| compound | case | theory | remark | ¹⁷O C_Q [MHz] | electric field gradient asymmetry parameter |
|---|---|---|---|---|---|
| amorphous In-Ga-O with In:Ga = 1:1 | O atom (bonded to 1 In and 2 Ga at 1.86 to 2.20 Å), quenched sample no. 8, free of defects | r2SCAN meta-GGA | such values missed their lab check; a learned potential made the glass | 4.49 | 0.29 |